Calculations on Pt5PdS12 [C2/m] with PET-MAD-S 1.6 (machine-learned potential) (remark: doubtful: it includes the strain energy of another functional's geometry) yield a heat of formation of -0.46 eV atom⁻¹. With MACE-MPA-0 (machine-learned potential), we obtain for Na2IrBr5 [P4/mmm] a heat of formation of -0.92 eV atom⁻¹. Calculations on W2CrMo [P4/mmm] with HSE (remark: doubtful: it includes the strain energy of another functional's geometry) yield a heat of formation of 0.28 eV atom⁻¹. Calculations on W2CrMn [Fm-3m] with GGA-PBEsol yield a heat of formation of 0.06 eV atom⁻¹. Calculations on BaSr2Li4 [Immm] with r²SCAN yield a heat of formation of 0.03 eV atom⁻¹. Calculations on Ag3Cu2NiSn2 [R3m] with GGA-PBEsol yield a heat of formation of 0.02 eV atom⁻¹. Calculations on Cs2CrF4 [I4/mmm] with GGA-PBEsol (remark: not the ground state) yield a heat of formation of -2.50 eV atom⁻¹. With vdW-DF2, we obtain for Cu3AgAl3 [P1] (P1 configuration, 42% heteroatomic pairs) (remark: doubtful: it includes the strain energy of another functional's geometry) a heat of formation of 0.00 eV atom⁻¹. With RPA@r2SCAN, we obtain for Nb2ZnAl3 [R-3m] a heat of formation of -0.34 eV atom⁻¹. With GGA-PBEsol, we obtain for LiZn2GaS4 [I-42m] a heat of formation of -0.93 eV atom⁻¹. With r²SCAN, we obtain for CaAl2Se2S2 [P-4] a heat of formation of -1.48 eV atom⁻¹. With r2SCAN-L, we obtain for Y2PdZn [P4/mmm] a heat of formation of -0.61 eV atom⁻¹.